Simulation summary

[r2SCAN+rVV10//rev-vdW-DF2] Ni(CH2CHCH2)2 on nickel-terminated δ-Ni2Si(100) (axes b < a < c) with a pre-existing hydrogen coverage of 7.6 atoms per nm², 1.05 nm² cell (remark: the same calculation in rev-vdW-DF2 missed its lab check on clean surfaces): adsorption energy E_ads (negative = bound) = -2.60 eV
[r2SCAN+rVV10] hydroxyl-terminated α-Al2O3(0001) (15.3 μ-OH/nm²), band of the symmetric Mo-Cl stretch of Cl bonded to Mo (mixed with the motion of the slab's own bonds; skeletal bend at Mo bonded to three Cl and two O; one mode per cell) at the reacting site after the step O-MoCl4* + H2O → O-MoCl3(OH)* + HCl (earlier: MoCl5 binds at O-H and loses Cl as HCl), 1.4 nm² cell (remark: such values missed their lab check in r2SCAN+rVV10; the product may have lower forms; less sure, as it couples to atoms that were held): band position (harmonic approximation) = 356 cm-1, harmonic frequency with H replaced by D = 357 cm-1
[rev-vdW-DF2] TaF5 adsorbed on Al-terminated Al3Ta(110) precovered with 17.2 H per nm², 1.4 nm² cell (remark: the surface itself rearranges; the search may have missed a lower arrangement of the layer; may include a further rebuilding of the surface): net Bader charge of the adsorbate = -0.29 e, adsorption-induced work function change = 0.00 eV, highest-frequency harmonic mode of the adsorbate = 686 cm-1
[r2SCAN+rVV10] one K atom on free-standing monolayer 1H-MoS2 with O in place of both S atoms of one column, where it lands (remark: this method missed its lab check): distance from the sheet's mid-plane = 3.59 angstrom
[harmonic transition-state theory on rev-vdW-DF2] reaction Rh(C2H4)2* → Rh(C2H4)* + C2H4* on the Al/Rh termination of RhAl(110) precovered by Al(CH3) at 4.0 per nm², 1.01 nm² cell (remark: this method missed its lab check on clean surfaces' barriers; the layer rearranges into a lower form than its reference): log10(k_rev/s⁻¹) at 300 °C, per site at unit coverages = -0.6
[r2SCAN] one fluorine atom introduced into the amorphous Ru37Ta37N26 structure, in one cell, at the highest saddle of the easiest endless path, with nearby atoms Ta 2.07, Ta 2.12, Ru 2.17 Å away, without zero-point energy (remark: not checked against measurements; for H in metallic glasses such barriers are mostly above the measured ones; a learned potential made the glass): E_a,perm (per atom, vs. F2 gas) = -0.47 eV
[r2SCAN molecular dynamics] reconstructed bare monoclinic HfO2(001) with O then replaced by 2 F at 8.5 per nm², recoil ejection of HfF5 from the surface, kick along the outward normal to the group HfF5 as a whole with ligands that it shared with its neighbours, which has 1 Hf-O, 1 Hf-F and 5 F-Hf bonds to the surface and whose Hf lies 1.57 Å below the highest atom, 1.06 nm² cell at 0 K (remark: not checked against measurements): est. post-escape outward K.E. of HfF4 (recoil energy 9.811 eV) = 0.60 eV, est. post-escape outward K.E. of HfF4 (recoil energy 11.52 eV) = 2.01 eV, est. post-escape outward K.E. of HfF4 (recoil energy 14.27 eV) = 4.15 eV, est. post-escape outward K.E. of HfF4 (recoil energy 15.88 eV) = 4.79 eV, est. post-escape outward K.E. of HfF4 (recoil energy 16.75 eV) = 5.27 eV, est. post-escape outward K.E. of HfF4 (recoil energy 17.67 eV) = 5.13 eV
[HSE06] hexagonal La2O3 (space group No. 164), Zn-for-La substitution, charge +2, spin 3/2, about C3v symmetry, nucleus: La with 7 O at 2.32 to 2.78 Å, 5.33 Å from the atom with the most spin, mean of 3 alike (remark: a lower, rearranged state exists; the ground state is unsure; the isotropic part lacks core polarization): eigenvalue of the ¹³⁹La hyperfine interaction tensor with the smallest absolute value = 0.45 MHz, intermediate-magnitude principal value of the HFC tensor A(¹³⁹La) = 0.48 MHz, largest-magnitude principal value of the ¹³⁹La hyperfine tensor = 1.81 MHz
[RPBE//rev-vdW-DF2] Co(CH2CHCH2)(CO)3 on Co/Si-terminated CoSi(100) with 15.4 preadsorbed H atoms/nm², 1.56 nm² cell (remark: the same calculation in rev-vdW-DF2 missed its lab check on clean surfaces; an adsorbed state may be short-lived): adsorption energy E_ads (negative = bound) = 1.11 eV, shift in adsorption energy vs. the clean surface (positive if weaker) = 1.28 eV
[harmonic transition-state theory on RPBE//rev-vdW-DF2] *HCOOH → *COOH + *H on CH2CHCH2*-precovered Rh(211), 2.8 CH2CHCH2* nm⁻², 1.07 nm² cell (remark: the layer rearranges into a higher form than its reference, and a lower one may exist; any barrier to entering the layer is left out): log₁₀ of the reaction probability per gas-surface collision at 300 °C, without blocking by the layer = -10.5
[PBEsol on rescaled r2SCAN geometries] OsAl (space group Pm-3m), free-standing 0.45 nm thick (100) film, 3 atomic layers, both faces Al-terminated (remark: the relaxation wasn't fully converged): largest local magnetic moment on any atom = 0.14 μB, lowest signed atom-resolved magnetic moment (positive along the largest moment) = 0.03 μB, summed site magnetic moments Σm_i per 3-atom cell = 0.20 μB
[r2SCAN ΔSCF on r2SCAN+rVV10 geometries] bare CoSi2(111), ending in a Si-Co-Si trilayer, Cl atom (in Cl2OW; bonded to W, and to Si and Co of the surface) of reacted WOCl4 (split into Cl2OW (on Co and Si), Cl (on Si) and Cl (on Co and Si)), coverage 0.91 per nm² (remark: its lab check passed, but had no case like this; other products may be lower): Cl 2p3/2 BE (vs. E_F, one-point calibration to experiment) = 199.10 eV
[rev-vdW-DF2] elementary step cyclo[CCCHCHCHCH]* → cyclo[CCCCHCHCH]* + H* on C54-type TiSi2(131) with mixed Si/Ti termination (lattice setting a < b < c) (remark: this method missed its lab check): activation energy from the adsorbed reactant = 1.26 eV
[collision-limit rate theory on PBE0-D3(BJ)//ωB97X-D3(BJ)] ligand redistribution MoH3Cl2(g) + BH3(g) → MoH4Cl(g) + BH2Cl(g) (remark: not checked against measurements; no saddle was found, and the real rate may be far lower; the pair may lose H2 instead): log10 of an upper limit on the rate constant (cm³ molecule⁻¹ s⁻¹) at 100 °C in the high-pressure limit = -16.0, log10 of an upper limit on the rate constant (cm³ molecule⁻¹ s⁻¹) at 200 °C in the high-pressure limit = -14.4, log10 of an upper limit on the rate constant (cm³ molecule⁻¹ s⁻¹) at 300 °C in the high-pressure limit = -13.3, log10 of an upper limit on the rate constant (cm³ molecule⁻¹ s⁻¹) at 400 °C in the high-pressure limit = -12.6
[HISS] 2H-AlN, H-Ca pair (H_i–Ca_Al), net spin 1 μB at charge -1 and 0 μB at charge -2 (remark: one charge is never the lowest (negative U); the pair isn't bound at some charges; such barriers missed their lab check, and real ones can be far lower): electron capture barrier E_b (classical, CCD, initial charge state q = -1) = 0.58 eV, Marcus barrier for conduction-band electron capture by the -1 charge state = 0.70 eV, Marcus barrier height for hole trapping at the defect with charge -2 = 0.57 eV
[r2SCAN+rVV10] an O vacancy near the interface of SiO2 on the polar faces of 4H-SiC, 3.1 Å into the amorphous SiO2 from interface 1, the Si face, (0001), of 4H-SiC against SiO2, total charge 0, reaction: Si-Si + NH3 → Si-NH2 + H-Si (remark: one path at one site in one model; the bonds that change differ from those named; an end point may not be fully relaxed; not checked against measurements): ΔE_TS vs. neutral site + NH3(g) = 1.47 eV
[RPBE//r2SCAN+rVV10] I adsorbed on clean Al(100), coverage 3.1 nm⁻², reaction I(g) → I(surface), 1.27 nm² cell (remark: r2SCAN+rVV10 missed its lab check; a rebuilt layer, which a real surface needn't reach): mean energy of reaction for building up this coverage from zero = -2.13 eV
[HSE06] monoclinic ZrO2 (space group No. 14), vacancy-Ti pair (V_O–Ti_Zr), charge +1, spin 1/2, on the O site with 3 Zr at a mean 2.09 Å, about C1 symmetry, nucleus: O with 1 Ti at 2.09 Å and 3 Zr at 2.16 to 2.30 Å, 2.09 Å from the atom with the most spin: isotropic hyperfine parameter a for ¹⁷O = 2.87 MHz, axial component of the ¹⁷O hyperfine tensor, (A∥ − A_iso)/2 = -1.39 MHz, oxygen-17 quadrupole coupling constant (QCC) = 1.14 MHz, nuclear quadrupole coupling asymmetry η = 0.79, atomic spin population (Voronoi partitioning) = 0.007 electrons, net p-electron spin within the atom's projector augmented-wave sphere = -0.005 electrons
[RPBE] Ru (space group P63/mmc), ordered alloy with Sb on 1 of 16 Ru sites, neutral Ru15Sb cell of symmetry P-6m2: mean a-axis lattice parameter in terms of the host cell = 2.757 angstrom, average lattice constant ⟨c⟩ in terms of the host cell = 4.366 angstrom
[DD-r2SCAN] 4H-SiC (space group P63mc), N on C's site next to P on C's site, in its lowest form at each charge (remark: not checked against measurements): relaxation volume of the defect with charge 0 = 10.6 Å³, dE_f/dε for biaxial strain in the (001) plane, tension positive, q = 0 = -313 meV/%, dE_f/dε for uniaxial stress ∥ [100] (ε > 0 in tension, q = 0, min. over orientations) = -140 meV/%, dE_f/dε for uniaxial stress ∥ [100] (ε > 0 in tension, q = 0, max. over orientations) = -93 meV/%
[LAK on r2SCAN geometries] amorphous In-Ga-Zn oxide (In:Ga:Zn = 1:3:6), O atom (bonded to 3 Zn; to 1 In and 2 Zn without the defect; 2.44 Å from the defect) at an O vacancy (charge +2; the missing O was bonded to 1 In, 1 Ga and 2 Zn; nearest metals Ga at 2.2 Å, Zn at 2.2 Å, Zn at 2.3 Å, In at 2.5 Å and Zn at 2.9 Å) (remark: such values missed their lab check; a learned potential made the glass): ¹⁷O C_Q = 2.72 MHz
[LAK on r2SCAN geometries] amorphous In-Ga-Zn oxide (In:Ga:Zn = 2:1:3), O atom (bonded to 2 In and 2 Zn; 2.61 Å from the defect) at an O vacancy holding two H (charge +2; as one H on metal and a hydroxyl; the missing O was bonded to 3 In and 1 Zn; nearest metals In at 2.1 Å, In at 2.1 Å, Zn at 2.5 Å, In at 2.6 Å and Zn at 3.2 Å) (remark: such values missed their lab check; a learned potential made the glass): ¹⁷O C_Q = -2.97 MHz
[LAK ΔSCF on r2SCAN geometries] amorphous oxide of Ga and Zn in the atomic ratio 5:1, Ga atom (neighbours O at 1.83, 1.94, 1.98 and 2.20 Å; H at 1.55 Å; nearest metal Ga at 3.00 Å; 1.55 Å from the defect) at interstitial H (charge -1; as H on metal; nearest metals Ga at 1.5 Å, Ga at 2.4 Å, Ga at 2.6 Å, Ga at 3.0 Å and Ga at 3.1 Å) (remark: not checked against measurements; a learned potential made the glass; usually not the lowest form at this charge; without the cell's charged background, about 0.2 eV higher per unit of positive charge): ΔE_B(Ga 2p) with respect to the pristine-film Ga average = -0.76 eV
[LAK on r2SCAN geometries] a-InGaZnO (In:Ga:Zn = 1:3:2), Ga atom (bonded to 4 O; 3.35 Å from the defect) (the lower in coupling of 2 such) at interstitial H (charge -1; as H on metal; nearest metals Ga at 1.8 Å, In at 1.9 Å, Ga at 3.1 Å, Ga at 3.3 Å and Ga at 3.3 Å) (remark: such values missed their lab check; a learned potential made the glass; usually not the lowest form at this charge; includes a lasting rearrangement of the glass): gallium-71 quadrupolar coupling C_Q = -15.6 MHz